Computed values

When Ca on Zr's site next to N on O's site in monoclinic ZrO2 in P21/c is calculated with r²SCAN, the lowest calculated energy vs. the NN pair (charge -3, separation 3.88 Å) is -0.34 eV, the lowest calculated energy vs. the NN pair (charge -3, separation 4.05 Å) is -0.32 eV, the lowest calculated energy vs. the NN pair (charge -3, separation 4.27 Å) is -0.33 eV, the lowest calculated energy vs. the NN pair (charge -3, separation 4.4 Å) is -0.37 eV, the lowest calculated energy vs. the NN pair (charge -3, separation 4.47 Å) is -0.32 eV and the lowest calculated energy vs. the NN pair (charge -3, separation 4.52 Å) is -0.20 eV.
When a pair made of Hf at the Al position and Hf at the Al position (Hf_Al–Hf_Al) in rhombohedral lanthanum aluminum oxide in No. 167 is calculated with r²SCAN, the lowest calculated energy vs. the NN pair (charge +2, separation 5.36 Å) is -0.12 eV and the lowest calculated energy vs. the NN pair (charge +2, separation 5.37 Å) is -0.11 eV.